With PBEsol, we obtain for Ta₃Nb₃V₂N₈ (P3m1) (-2.4% equibiaxial strain in (0001)) a density of states within about 0.4 eV of the Fermi level of 0.111 states/eV per atom, an energy relative to the unstrained cell of 30.47 meV/atom and a mean in-plane stress, positive in tension of -20.61 GPa.
With LAK, we obtain for TiV₂NbSi₈ (Pmm2) a density of states within about 0.4 eV of the Fermi level of 0.438 states/eV per atom.
Calculations on HfNb3O8 (Immm) with PBEsol yield a density of states within about 0.4 eV of the Fermi level of 0.530 states/eV per atom.
Measurements on Ni (fcc, Fm-3m) find an ordered moment of 0.6 μB (for Ni, 0 K, neutron diffraction). With PBE, we obtain for face-centered cubic Ni (ferromagnetic) a density of states within about 0.4 eV of the Fermi level of 1.448 states/eV per atom, a spin polarisation near the Fermi level of -65.23 % and a largest spin moment on one atom of 0.657 μB.
With LDA, we obtain for IrRh₂Co₉ (P6̄2m) (+2.25% (0001) biaxial strain, out-of-plane dimension fixed) (remark: doubtful: the average over energy may be far from the value at the Fermi level itself, and can even change the other way) a density of states within about 0.4 eV of the Fermi level of 1.288 states/eV per atom.
Calculations on HfTi₅N₆ (C2/m) (+1.6% equibiaxial strain in (010)) with LDA yield a density of states within about 0.4 eV of the Fermi level of 0.408 states/eV per atom, an energy relative to the unstrained cell of 9.056 meV/atom and a mean in-plane stress, positive in tension of 9.508 GPa.
With vdW-DF2, we obtain for Pt₃IrSi₄ (Cm) (under uniaxial strain of -1.5% in the [001] direction) a density of states within about 0.4 eV of the Fermi level of 0.228 states/eV per atom.
Calculations on ZrIrCo₅Ge₆ (Cmm2) with SCAN yield a density of states within about 0.4 eV of the Fermi level of 0.519 states/eV per atom.
Calculations on Fe2PtPd (Pmm2) (spins ferromagnetic) with PBE yield a density of states within about 0.4 eV of the Fermi level of 0.798 states/eV per atom, a spin polarisation near the Fermi level of -45.88 % and a largest spin moment on one atom of 2.997 μB.
Calculations on Mo₅Ge₃ (I4/mcm) with r2SCAN+rVV10 (remark: doubtful: the average over energy may be far from the value at the Fermi level itself, and can even change the other way) yield a density of states within about 0.4 eV of the Fermi level of 0.626 states/eV per atom.
Experimentally, Mn3GaN (cubic, Pm-3m) has an ordered moment of 2.34 μB (for Mn, 4.2 K). With SCAN, we obtain for Mn3GaN (Pm-3m) (spins alternating (111) planes) a density of states within about 0.4 eV of the Fermi level of 0.592 states/eV per atom and a largest spin moment on one atom of 2.889 μB.
Calculations on Ag₂Li₄BiSb (P4/nmm) (under uniaxial strain of +1% in the [100] direction) with PBEsol yield a density of states within about 0.4 eV of the Fermi level of 0.177 states/eV per atom, an energy relative to the unstrained cell of 0.374 meV/atom and a uniaxial stress, positive in tension of 0.697 GPa.
Calculations on ordered Ta₁.₆Nb₀.₄C (C2/m) with PBEsol yield a density of states within about 0.4 eV of the Fermi level of 0.324 states/eV per atom, a shear modulus (Hill average) of 142.3 GPa and a Young's modulus (Hill average) of 362.1 GPa.
Calculations on W₂MoReS₈ (P6̄m2) (external pressure of 0.5 GPa) with LDA yield a density of states within about 0.4 eV of the Fermi level of 0.302 states/eV per atom.
Calculations on Sc₅Ru₃ (P6₃/mcm) with LDA (VWN) yield a density of states within about 0.4 eV of the Fermi level of 0.731 states/eV per atom.
Calculations on MnFe₂CoNi₈ (Pmm2) (under uniaxial strain of +2.4% in the [010] direction) with RPBE yield a density of states within about 0.4 eV of the Fermi level of 0.793 states/eV per atom, a spin polarisation near the Fermi level of -41.73 % and a largest spin moment on one atom of 3.398 μB.